Computed values

With DFT-PBEsol, we obtain for Mg2CdSe2Te (Cmc21) a direction-averaged hole mass mh (harmonic mean) of 0.422 m₀.